Calculated properties

Mg$_{3}$ZnO$_{4}$ (P4/nmm), (001) in-plane biaxial strain of -0.75%
functional: vdW-DF-cx
calculated band gap: 2.60 eV